[PBEsol+D3(BJ)] AuCu (space group P-6m2), (11-20) surface, 4.3 Å film (remark: doubtful): density of states within about 0.2 eV of the Fermi level = 0.203 states/eV per atom
[DFT-PBEsol] α-NaS (space group P-62m), (10-10) surface, 17.6 Å film: electron affinity = 3.45 eV